At the r2SCAN+rVV10 level, the band of the symmetric Cu-Cl stretch of Cl bonded to two Cu (one mode per cell) at the reacting site after the step MoO2Cl2 → MoO2Cl* + Cl* on pristine Cu(110) slab (lateral cell size 1.1 nm²) (remark: the product may have lower forms) shows a mean length of the stretching bonds of 2.237 Å and a Cartesian force constant between the bond's two atoms (along the bond) of 5.2 eV/Å².
At the r2SCAN+rVV10 level, the band of the symmetric Ru-C stretch of CH bonded to two C and Ru (mixed with the skeletal bend at Ru bonded to seven C and O; one mode per cell) at the reacting site before the step O-Ru(C5H5)(CO)2* + H2O → O-Ru(OH)(CO)2* + CpH (earlier: RuCpEt(CO)2 binds at O-H and loses Et as C2H6) on α-cristobalite SiO₂(101) slab bearing 4.9 single silanols (≡Si-OH) per square nanometer of surface (lateral cell size 1.6 nm²) shows a mean length of the stretching bonds of 2.289 Å and a Cartesian force constant between the bond's two atoms (along the bond) of 3.6 eV/Å².
At the PBEsol level, the band of the O-H stretch of hydrogen-bonded OH bonded to two Al and Zn (the lower in wavenumber of 2 such; one mode per cell) at the reacting site after the step O-SiMe3* + ZnEt2 → O-ZnEt* + SiMe3Et (earlier: SiMe3(NMe2) binds at O-H and loses NMe2 as HNMe2) on hydroxylated α-Al₂O₃(0001) (15.3 bridging OH/nm²) (lateral cell size 1.4 nm²) (remark: another conformer than in r2SCAN+rVV10; the product may have lower forms) shows a mean length of the stretching bonds of 0.993 Å.
According to rev-vdW-DF2, the band of the antisymmetric B-H stretch of BH2 bonded to Si (one mode per cell) at the reacting site after the step BH3(g) → BH2* + H* (at the two atoms of one dimer (bare Si and bare Si)) on clean Si₀.₅Ge₀.₅(001)(2×1) (lateral cell size 2.5 nm²) (remark: the product may have lower forms) has a mean length of the stretching bonds of 1.202 Å.
At the r2SCAN+rVV10 level, the band of the O-H stretch of OH bonded to Ga and In (2 modes per cell) at the reacting site before the step O-H* + AlMe3 → O-AlMe2* + CH4 on amorphous InGaZnO4 with 6.9 OH per nm² (1.2 nm² cell) (remark: one small patch, and a learned potential made the glass) shows a mean length of the stretching bonds of 0.963 Å and a Cartesian force constant between the bond's two atoms (along the bond) of 49.3 eV/Å².
At the PBEsol level, the band of the C-O stretch of CO bonded to W (the higher in wavenumber of 2 such; one mode per cell) at the reacting site after the step W(CO)5* → W(CO)4* + CO* (earlier: W(CO)6 dissociates at its bond to CO) on bare Ru(0001) (1.0 nm² cell) (remark: the product may have lower forms) shows a mean length of the stretching bonds of 1.152 Å.
According to r2SCAN+rVV10, the band of the C-C stretch of CH3 bonded to C (mixed with the rock of CH3 bonded to C; symmetric N-C stretch of CH bonded to two C and N; the highest in wavenumber of 3 such; one mode per cell) at the reacting site after the step SiH3(NiPr2) → SiH3* + NiPr2* on pristine Mo(110) slab (lateral cell size 1.1 nm²) (remark: the product may have lower forms) has a mean length of the stretching bonds of 1.527 Å, a Cartesian force constant between the bond's two atoms (along the bond) of 16.7 eV/Å² and a share of the named motion in the band of 40 %.
At the PBEsol level, the band of the antisymmetric C-H stretch of CH2 bonded to C and S (mixed with the antisymmetric C-H stretch of CH3 bonded to C; one mode per cell) at the reacting site after the step EtSH → SEt* + H* (EtSH dissociates at a bond to H) on pristine W(110) slab (lateral cell size 1.1 nm²) (remark: the product may have lower forms) shows a mean length of the stretching bonds of 1.103 Å.
According to r2SCAN+rVV10, the band of the symmetric C-H stretch of CH3 bonded to Si (3 modes per cell) at the reacting site after the step SiHMe3 → SiMe3* + H* on bare Ir(111) (1.0 nm² cell) (remark: the product may have lower forms) has a mean length of the stretching bonds of 1.097 Å and a Cartesian force constant between the bond's two atoms (along the bond) of 29.4 eV/Å².
According to rev-vdW-DF2, the band of the Zn-C stretch of CH3 bonded to Zn (one mode per cell) at the reacting site after the step Zn(CH3)2(g) + H* → ZnCH3* + CH4(g) (at a surface P atom; with one H on each dimer) on In₀.₅Ga₀.₅P(001)-(2×2):H (lateral cell size 1.3 nm²) (remark: the product may have lower forms) has a mean length of the stretching bonds of 1.929 Å.
According to rev-vdW-DF2, the band of the Si-N stretch of NH bonded to Mo and Si (mixed with the Mo-N stretch of NH bonded to Mo and Si; the lower in wavenumber of 2 such; one mode per cell) at the reacting site after the step N-H* + MoO2Cl2 → N-MoO2Cl* + HCl on Si(100)-(2×1), with one NH2 and one H on each dimer, and every NH2 on the same side of the row (1.2 nm² cell) (remark: the product may have lower forms) has a mean length of the stretching bonds of 1.786 Å.
According to rev-vdW-DF2, the band of the Mo-Cl stretch of Cl bonded to Mo (one mode per cell) at the reacting site after the step MoO2Cl2 → MoO2Cl* + Cl* on pristine Ni(111) slab (lateral cell size 0.8 nm²) (remark: the product may have lower forms) has a mean length of the stretching bonds of 2.274 Å.
At the PBEsol level, the band of the Mo-O stretch of O bonded to Mo (the higher in wavenumber of 2 such; one mode per cell) at the reacting site after the step S-H* + MoO2Cl2 → S-MoO2Cl* + HCl on Ge(100)-(2×1), with one SH and one H on each dimer, and every SH on the same side of the row (1.3 nm² cell) (remark: the product may have lower forms) shows a mean length of the stretching bonds of 1.687 Å.
According to rev-vdW-DF2, the band of the O-H stretch of hydrogen-bonded OH bonded to two Hf (the higher in wavenumber of 2 such; one mode per cell) at the reacting site after the step O-H* + SiCl4 → O-SiCl3* + HCl on hydroxylated monoclinic HfO2(-111), with 2.3 terminal OH and 2.3 bridging OH per nm² (1.3 nm² cell) (remark: the product may have lower forms) has a mean length of the stretching bonds of 0.995 Å.
At the PBEsol level, the band of the C-C stretch of CH3 bonded to C (2 modes per cell) at the reacting site after the step ZnEt2 → ZnEt* + Et* on bare Rh(111) (1.0 nm² cell) (remark: the product may have lower forms) shows a mean length of the stretching bonds of 1.511 Å.
According to PBEsol, the band of the symmetric N-H stretch of NH2 bonded to Si (2 modes per cell) at the reacting site before the step N-H* + HfCl4 → N-HfCl3* + HCl on NH₂/NH-terminated amorphous Si₃N₄ (4.3 NH₂/nm², 4.3 NH/nm²) (lateral cell size 1.2 nm²) (remark: one small patch, and a learned potential made the glass) has a mean length of the stretching bonds of 1.024 Å.